r2SCAN meta-GGA gives Hf2Fe7 (C2/m) a magnetic moment per atom of 1.74 μB/atom.
r2SCAN meta-GGA predicts that hexagonal Zr2CuGa3 (#194) has a real part of the dielectric function at 633 nm of 8.8 and an ε2 at 633 nm of 23.